First-principles data

Formula & Symmetry & System & Method & Remark & Result \\
\hline
amorphous SiO2 with 4.1 OH per nm² & - & etch step (*O)3Si(OH) + HF(g) + NH3(g) → (*O)2SiF(OH) + *OH + NH3(g) (HF breaking the Si-O back bond, with NH3 as the proton's relay), at a site where one Si atom starts bonded to O at 1.60, O at 1.63, O at 1.64, O at 1.64 Å, 1.45 nm² cell & rev-vdW-DF2//r2SCAN+rVV10 & not checked against measurements; a better way to the gas may need less; one patch of a glass that a learned potential made; one site of one small amorphous model; the surface is metastable, as it has a lower form & desorption energy of the gaseous product 0.70 eV \\
CCCC adsorbed on the Ir(111) surface & - & - & RPBE//rev-vdW-DF2 & the same calculation in rev-vdW-DF2 missed its lab check & formation energy (against CH4(g) and H2(g)) 8.60 eV \\
amorphous HfO2 with 6.7 OH per nm² & - & reaction C2H3O2* + H2 → AcOH + H* at a full inhibitor layer of acetic acid (bound by AcOH + OH* → C2H3O2* + H2O; 6.7 per nm²), 1.19 nm² cell, gas at 10 Pa & transition-state theory on HSE06-D3(BJ)//r2SCAN+rVV10 & r2SCAN+rVV10 missed its lab check on layers' densities and losses; an approximate top, which may be no true saddle; an unconfirmed saddle; one patch of a glass that a learned potential made; the loss may only thin the layer; with estimated vibrations & log10 of the net rate per site in s⁻¹, ignoring competing reactions (150 °C) -19.5; log10 of the net rate per site in s⁻¹, ignoring competing reactions (250 °C) -14.7; log10 of the net rate per site in s⁻¹, ignoring competing reactions (350 °C) -11.6; log10 of the net rate per site in s⁻¹, ignoring competing reactions (450 °C) -9.4 \\
charge-compensated La/Ge co-doped polar orthorhombic ZrO$_{2}$ (Pca2_1) with La on 6.25% and Ge on 3.12% of cation sites and vacancies on 1.56% of O sites & - & stress-free, one quasi-random Zr29La2GeO63 cell, single domain, axis 1 the long one and 3 along the polarization as counted from fluorite & r2SCAN+rVV10 & not checked against measurements & elastic constant C11 330 GPa; elastic constant C22 370 GPa; elastic constant C33 372 GPa; elastic constant C23 131 GPa; elastic constant C13 116 GPa; elastic constant C12 133 GPa \\
low-density a-InGaZnO$_{4}$ model with ρ = 4.75 g·cm⁻³ & - & In atom (bonded to 4 O; to 5 O without the defect; 2.37 Å from the defect) at an O vacancy holding two H (charge +2; as one H on metal and a hydroxyl; the missing O was bonded to 2 In and 1 Ga; nearest metals Ga at 1.7 Å, In at 2.0 Å, In at 2.4 Å, Ga at 3.3 Å and Zn at 3.8 Å) & r²SCAN & such values missed their lab check, which had only other elements; a learned potential made the glass & quadrupole coupling C_Q of ¹¹⁵In -418 MHz; field-gradient asymmetry η 0.81 \\
MoF$_{3}$ adsorbed on the Mo(110) surface & - & - & detailed balance with unit sticking on r2SCAN+rVV10//rev-vdW-DF2 & the same calculation in rev-vdW-DF2 missed its lab check on binding energies; some starts fell apart, so it may be short-lived & log10 of the desorption rate constant in s⁻¹ (200 °C) -26.2; log10 of the desorption rate constant in s⁻¹ (300 °C) -18.5; log10 of the desorption rate constant in s⁻¹ (400 °C) -13.1 \\
TiN (titanium nitride) & Fm$\bar{3}$m & [011] step on the (100) surface, unreconstructed, one layer high, from the vicinal (7 -1 1) surface with terraces 10.4 Å wide, second lowest-energy edge termination in PBEsol at midway chemical potentials, whose least coordinated atom is Ti with 3 neighbours, with 0.5 fewer N atoms per period than the crystal and its terraces would have & r2SCAN+rVV10 on rescaled PBEsol geometries & run without spin, though a magnetic state lies lower; such dipoles came out smaller than the few measured ones & step dipole moment per period (positive if it lowers the work function) -0.278 D \\
amorphous Si3N4 with 4.3 NH2 and 4.3 NH per nm² & - & AsH3 adsorbed, 1.16 nm² cell & r2SCAN+rVV10 & one patch of a glass that a learned potential made; the slab has a lower form & change in the cell's dipole moment on adsorption (positive if its positive end points outward) -0.23 e Å; zero-point correction to the adsorption energy 0.05 eV; harmonic entropy of adsorption (250 °C, 1 bar) -129 J/(mol K) \\
bixbyite indium oxide & Ia$\bar{3}$ & $\mathrm{V_{In}}$ defect, charge -2, spin 1/2, on the In site with 6 O at a mean 2.19 Å, about C1 symmetry, nucleus: O with 4 In at 2.17 to 2.26 Å, 2.73 Å from the atom with the most spin & HSE & this charge is never the stable one & isotropic ¹⁷O hyperfine coupling a -4.86 MHz; axial ¹⁷O hyperfine coupling b (A∥ = a + 2b) -8.82 MHz; quadrupole coupling eQVzz/h of ¹⁷O 2.01 MHz; field-gradient asymmetry η 0.74; net spin on the atom (in its Voronoi cell) 0.047 electrons; net s spin on the atom (in its PAW sphere) 0.001 electrons \\
threefold-coordinated Si atom (two Si neighbors, one O neighbor, one dangling bond) near the substrate interface in Si(001)/SiO$_{2}$/HfO$_{2}$ model 2 & - & 0.5 Å into the Si from interface 1, the upper (001) face of Si against SiO2, total charge 0, reaction: Si• + H2 → Si-H + H & r²SCAN & one path at one site in one model; the released atom ends up bonded, not free; the same calculation in HSE06 missed its lab check & energy of the initial state relative to the neutral dangling bond alone and H2 in the gas -0.05 eV; energy of the transition state relative to the neutral dangling bond alone and H2 in the gas 0.74 eV; energy of the final state relative to the neutral dangling bond alone and H2 in the gas -1.07 eV; reaction energy from separated reactants to separated products 1.01 eV \\
In-Ga-O in the amorphous phase (In:Ga at. ratio 1:5) & - & O atom (of those within 4 Å) whose 1s level changes most at an O vacancy (charge +2) & HSE06 on r2SCAN geometries & such values missed their lab check; a learned potential made the glass; some sites aren't minima in HSE06; some sites include a lasting rearrangement of the glass & size of the quadrupole coupling C_Q of ¹⁷O (mean over 8 sites) 5.41 MHz; size of the quadrupole coupling C_Q of ¹⁷O (lowest of 8 sites) 2.96 MHz; size of the quadrupole coupling C_Q of ¹⁷O (highest of 8 sites) 7.27 MHz; scatter (1σ) of the size of the quadrupole coupling C_Q of ¹⁷O (over 8 sites) 1.60 MHz \\
O vacancy close to the Al$_{0.25}$Ga$_{0.75}$N(0001)/Al$_{2}$O$_{3}$ interface & - & 2.7 Å into the amorphous Al2O3 from interface 1, the Ga face, (0001), of Al0.25Ga0.75N against Al2O3, at a site bonded to 4 Al & HSE & one site in one model; shallow levels aren't counted; includes a wider rearrangement of the stack; a lower structure may be missing & stable charge with the Fermi level at the VBM of Al0.25Ga0.75N 2 e; stable charge with the Fermi level at the CBM of Al0.25Ga0.75N 0.00 e \\
4H-silicon carbide & - & $\mathrm{W_{Si}}$ defect, 4H polytype, charge -1, spin 3/2, on the hexagonal site of Si, about C3v symmetry, nucleus: W with 4 C at 2.03 to 2.09 Å, part of the defect and with the most spin & DD-PBE0 on HSE06 geometries & - & net spin on the atom (in its Voronoi cell) 1.587 electrons \\
elementary step SiCH3(ads) + H(ads) → CH4(ads) + Si(ads) on Cu(111) & - & - & harmonic transition-state theory on rev-vdW-DF2 & this method missed its lab check on barriers; only an estimate, as no saddle converged & log10 of the forward rate constant in s⁻¹ (200 °C, per site at unit coverages) -8.4; log10 of the forward rate constant in s⁻¹ (300 °C, per site at unit coverages) -4.7; log10 of the forward rate constant in s⁻¹ (400 °C, per site at unit coverages) -2.1; log10 of the backward rate constant in s⁻¹ (300 °C, per site at unit coverages) -2.9 \\
monoclinic zirconia & P2$_{1}$/c & $\mathrm{In_{Zr}}$ defect, charge -1 & r²SCAN & - & Bader charge of O (mean over 2 atoms 2.1 Å from the defect's centre) -1.28 e; Bader charge of O (mean over 2 atoms 2.2 Å from the defect's centre, the lower in value of 2 sorts there) -1.34 e; Bader charge of O (one atom 2.2 Å from the defect's centre, the higher in value of 2 sorts there) -1.29 e; Bader charge of O (one atom 2.3 Å from the defect's centre) -1.34 e; Bader charge of O (one atom 2.4 Å from the defect's centre) -1.34 e; Bader charge of Zr (one atom 3.3 Å from the defect's centre) 2.65 e \\
Mo-Al compound Mo$_{3}$Al & Pm$\bar{3}$n & $\mathrm{Mo_{i}}$ defect, in an open site, not as a dumbbell, lowest such form found & RPBE + dilute-defect thermodynamics & not checked against measurements & effective (Arrhenius) formation energy at 300 °C (stoichiometric crystal) 7.11 eV; effective (Arrhenius) formation energy at 300 °C (0.2 at.% excess Al) 7.42 eV; effective (Arrhenius) formation energy at 300 °C (0.2 at.% excess Mo) 6.80 eV \\
La-Au compound LaAu$_{2}$ & P6/mmm & r2SCAN structure & LAK & the lattice has imaginary phonons at 295 K in one or more functionals & ballistic conductance per area (across the (0001) plane) 0.484 ×10¹⁵ S/m²; ballistic conductance per area (across the (10-10) plane) 0.644 ×10¹⁵ S/m²; ballistic conductance per area (across the (11-20) plane) 0.660 ×10¹⁵ S/m²; ballistic conductance per area (across the (10-11) plane) 0.600 ×10¹⁵ S/m² \\
Σ13 (510)[001] symmetric tilt grain boundary in diamond-cubic Ge & - & - & HSE & not checked against measurements; may depend on the cell's size & grain boundary energy 0.616 J/m² \\
gas-phase dissociative ionization e⁻ + In(OMe)3 → In(OMe)2 + OCH3⁺ (rearranged) + 2 e⁻ & - & - & PBE0-D3(BJ)//ωB97X-D3(BJ) & not checked against measurements & thermochemical threshold energy at 0 K 9.93 eV \\
pair of neutral He and Mo atoms in vacuum & - & lowest electronic state found, relative to the separate atoms & scalar-relativistic MP2 & not checked against measurements & interaction energy (2.2 Å apart) 0.413 eV; interaction energy (2.4 Å apart) 0.266 eV; interaction energy (2.6 Å apart) 0.169 eV; interaction energy (2.8 Å apart) 0.106 eV; interaction energy (3 Å apart) 0.064 eV \\
gas-phase reaction Mo(NMe2)4 + HF → MoF(NMe2)3 + HNMe2 & - & - & transition-state theory on r2SCAN-D4//ωB97M-V & not checked against measurements; the saddle lies below the separated products; the reactants first form a complex; a lower saddle may have been missed; the barrier from the reactants' complex may be much higher; at the collision or kT/h limit & log10 of the rate per molecule in s⁻¹ under 100 Pa of the co-reactant (200 °C) 6.9; log10 of the rate per molecule in s⁻¹ under 100 Pa of the co-reactant (300 °C) 6.9 \\
the first intermediate in the aqueous cleavage of the Si-O bond of SiH3-OH by HF & - & 3 further explicit waters, etchant at 1 mol/L, associative path; at this point: adduct & B3LYP-D4/C-PCM & - & Si-O distance (bond to the leaving group) 1.871 Å; Si-F distance (new bond) 1.770 Å; angle between the new bond and the bond to the leaving group 177 degrees \\
hydroxyl-covered wurtzite-type ZnO(0001) with 5.6 bridged OH groups per nm² & - & band of the symmetric C-H stretch of CH3 bonded to Si (3 modes per cell) at the reacting site after the step O-H* + SiMe3(NMe2) → O-SiMe3* + HNMe2, 1.1 nm² cell & r2SCAN+rVV10 & the slab has an unscreened polarization field; the product may have lower forms & mean length of the stretching bonds 1.096 Å; Cartesian force constant between the bond's two atoms (along the bond) 29.6 eV/Å² \\
SiH3I adsorbed on Si-terminated TaSi2(10-12) & - & - & detailed balance with unit sticking on r2SCAN+rVV10//rev-vdW-DF2 & the same calculation in rev-vdW-DF2 missed its lab check on binding energies & log10 of the desorption rate constant in s⁻¹ (200 °C) 11.5; log10 of the desorption rate constant in s⁻¹ (300 °C) 12.1; log10 of the desorption rate constant in s⁻¹ (400 °C) 12.5 \\
GaN (gallium nitride) & F$\bar{4}$3m & slip by 1/2[1$\bar{1}$0] on the (110) plane & HSE06 on r2SCAN geometries & not checked against measurements & unstable stacking fault energy (relaxed only along the normal) 3232 mJ/m² \\
interstitial Ir in amorphous SiO$_{2}$ & - & mean over cells' lowest sites & r²SCAN & not checked against measurements; a learned potential made the glass & transition level above valence band (+2/+1) 1.16 eV; transition level above valence band (+1/0) 2.39 eV; transition level above valence band (0/-1) 4.29 eV \\
diamond cubic Si & Fd-3m & interstitial Y, charge 0, spin 3/2, about Td symmetry, nucleus: Si with 4 Si at 2.35 Å, 9.73 Å from the atom with the most spin, mean of 12 alike & HSE & the ground state is unsure; probably depends on the cell's size; the isotropic part lacks core polarization & principal ²⁹Si hyperfine value (smallest in size) -3.70 MHz; principal ²⁹Si hyperfine value (middle in size) -3.81 MHz; principal ²⁹Si hyperfine value (largest in size) -3.91 MHz \\
gas-phase dissociative electron attachment e⁻ + AlH(NEtMe2) → AlH⁻ + NEtMe2 & - & - & CCSD(T)//ωB97X-D3(BJ) & not checked against measurements & thermochemical threshold energy at 0 K 0.55 eV \\
AlN(10$\bar{1}$0) with 1 ML NH$_{2}$ atop surface Al and 1 ML H atop surface N (one per site) & - & band of the skeletal bend at CH2 bonded to C and N (mixed with the antisymmetric Hf-N stretch of N bonded to two C and Hf; skeletal bend at N bonded to two C and Hf; one mode per cell) at the reacting site after the step N-H* + Hf(NEtMe)4 → N-Hf(NEtMe)3* + HNEtMe, 0.9 nm² cell & rev-vdW-DF2 & not checked against measurements; the product may have lower forms & infrared intensity (per cell, field normal to the surface) 1.9 km/mol \\
SiH$_{2}$Br⁺ + Br + 2e⁻ channel in electron ionization of gaseous SiH$_{2}$Br$_{2}$ & - & - & ωB97M-V//ωB97X-D3(BJ) & not checked against measurements & thermochemical threshold energy at 0 K 11.60 eV \\
N_O in amorphous In-Ga-Zn-O (In:Ga:Zn = 1:4:1) & - & at an O site originally bonded to Ga at 1.81 Å, Ga at 1.91 Å, In at 2.12 Å & HISS & a learned potential made the glass; not checked against measurements, and a related check on crystals missed; a single hole may be bound too weakly; one site in one model & transition level below conduction band (+1/0) 1.45 eV; transition level below conduction band (0/-1) 1.57 eV; transition level above valence band (+1/0) 2.26 eV; transition level above valence band (0/-1) 2.13 eV \\
gas-phase reaction SiCl3(NEtMe) → SiCl2(NEtMe) + Cl & - & - & PBE0-D3(BJ) & - & bond dissociation enthalpy at 298 K 449.2 kJ/mol; reaction entropy at 298 K and 1 bar 142 J/(mol K) \\